Rb2K2AgAuP2 (Pm), -1.5% biaxial strain in the (010) plane
functional: HSE06 hybrid DFT
calculated band gap: 1.69 eV

orthorhombic CsGaTe$_2$ (#40)
functional: DFT-LDA
calculated band gap: 1.40 eV

KAgH3 (I4/mmm)
functional: HSEsol
calculated band gap: 0.89 eV

trigonal InGa$_5$AsSb$_5$ (#156), -1.2% [0001] uniaxial strain
functional: HSE06 hybrid DFT
calculated band gap: 0.60 eV

rhombohedral Sc$_2$In$_2$GaN$_5$ (#166)
functional: HSE06 hybrid DFT
calculated band gap: 2.87 eV

trigonal Hf$_3$TaSe$_8$ (#164)
functional: r²SCAN+rVV10
calculated band gap: 0.00 eV

Ge2Sb2Se5 (Cm), +1% uniaxial strain along [100]
functional: HSEsol
remark: doubtful: the cells may differ in a second way, such as a distortion that only some of them made, so their differences needn't come from the stated change
calculated band gap: 0.29 eV

MgSiO$_3$ post-perovskite, under 4.5 GPa
functional: HSE06 hybrid DFT
calculated band gap: 7.36 eV
experiment: MgSiO3 (enstatite, Pbca) at ambient pressure: band gap 8.8 eV (300 K, normal-incidence specular reflectance)

tetragonal Co$_5$Al$_4$Si (#123)
functional: PBEsol+DMFT
calculated band gap: 0.00 eV

hexagonal LiAl$_2$B$_6$ (#191)
functional: AM05
calculated band gap: 0.00 eV

orthorhombic TiNb (#25)
functional: r2SCAN meta-GGA
calculated band gap: 0.00 eV

monoclinic C$_{12}$H$_{14}$N$_4$O$_2$ (#14), under 4.5 GPa
functional: DFT-LDA
calculated band gap: 2.97 eV

monoclinic La$_4$Zn$_4$Al$_3$In (#6), -1.5% [100] uniaxial strain
functional: rev-vdW-DF2
calculated band gap: 0.00 eV

fct FePt, under 4 GPa
functional: WC
calculated band gap: 0.00 eV

tetragonal UPt$_2$In (#139), under biaxial strain of +2% in the (001) plane
functional: HISS
calculated band gap: 0.00 eV

GeSn8C3 (P3m1)
functional: r2SCAN meta-GGA
calculated band gap: 0.00 eV

paraelectric BaAl$_2$O$_4$
functional: HSE06 hybrid DFT
calculated band gap: 5.61 eV
experiment: BaAl2O4 (P63): band gap 5.8 eV (approximate)

monoclinic PtNiGe$_2$ (#6), +2.4% (100) biaxial strain, out-of-plane dimension fixed
functional: GGA-PBEsol
calculated band gap: 0.00 eV

orthorhombic Nb$_6$Mg$_3$Ag (#38), with the lattice vectors of Nb$_6$AgHg$_3$
functional: r2SCAN meta-GGA
calculated band gap: 0.00 eV

orthorhombic ScB$_3$N$_4$ (#38), Ima2-type ordering
functional: B3PW91
remark: doubtful: a label or description may not fit the structure that was computed
calculated band gap: 2.07 eV

HgZn2SeTe2 (P3m1)
functional: HSE06 hybrid DFT
calculated band gap: 0.65 eV

monoclinic Fe$_2$Se$_3$O$_{12}$ (#14)
functional: r2SCAN meta-GGA
remark: not the ground state
calculated band gap: 1.85 eV

monoclinic RbCoSe$_2$ (#15)
functional: HSE06 hybrid DFT
calculated band gap: 0.00 eV

double perovskite LiLa$_2$NbO$_6$, under uniaxial strain of +1% in the [001] direction, other dimensions fixed
functional: r2SCAN meta-GGA
calculated band gap: 3.97 eV

tetragonal BaPbAl$_4$S$_8$ (#89), under biaxial strain of +3% in the (100) plane
functional: GGA-PBEsol
calculated band gap: 3.02 eV

monoclinic C$_{12}$H$_{28}$NiP$_2$Se$_4$ (#14), under 6 GPa
functional: HSE06 hybrid DFT
calculated band gap: 2.93 eV

LiHg2GaSe4 (I-4)
functional: GGA-PBEsol
calculated band gap: 0.64 eV

hexagonal Ca$_2$AgHgAs$_2$ (#187), with the lattice vectors of Ca$_2$AgAuAs$_2$
functional: HSE06 hybrid DFT
calculated band gap: 0.00 eV

rhombohedral HfCr$_3$C$_2$N$_2$ (#166)
functional: GGA-PBEsol
remark: not the ground state
calculated band gap: 0.00 eV

BaTeP2O8 (C2/m)
functional: HSE06 hybrid DFT
calculated band gap: 4.34 eV

orthorhombic InGa$_3$As$_2$Bi$_2$ (#25)
functional: DFT-LDA
calculated band gap: 0.00 eV

monoclinic ReAu$_3$Cu (#15)
functional: GGA-PBEsol
calculated band gap: 0.00 eV